Calculated properties

Within r2SCAN+rVV10, tetragonal BaMgIr [No. 129] is found to have a K0 of 45 GPa.
Within r2SCAN+rVV10 with independent particles and HSE06's gap, at long wavelengths, triclinic CaFe₄(AsO₄)₂(SO₄)₄ [No. 2] (gap: HSE06, wavelength: 589, thickness: 500) is found to have a long-wavelength refractive index (IPA) of 1.79 and a static birefringence Δn (IPA) of 0.052.
Within r2SCAN+rVV10, Ca15Al4Sb6Te12 [C2/m] is found to have an enthalpy of formation of -1.45 eV atom⁻¹.
tetragonal NiZnP(211) surface [No. 129] (without spin polarization) was studied in r²SCAN, where its surface energy γ equals 1.04 J/m².
rhombohedral ScSbO₃(0001) surface [No. 148] was studied in r²SCAN, where its ionization potential equals 5.59 eV.
Within r2SCAN+rVV10, trigonal LiGe₄Se [No. 164] is found to have a theoretical density of 4.70 g cm⁻³, a decomposition energy ΔEd (compound minus competing phases) of 45 meV atom⁻¹ and an atomization energy per atom of 3.79 eV atom⁻¹.
Within r²SCAN, the (001) surface of Y2IrGe6 [Cmce] (remark: on (001), nearest to Ge) is found to have a H₂ dissociation barrier starting from the gas-phase molecule at the r2SCAN level of 0.3 eV and an ETS for H₂ dissociation in r2SCAN of 0.30 eV.
Within HSE, orthorhombic InPO₄ [No. 62] is found to have an enthalpy of formation of -2.12 eV atom⁻¹.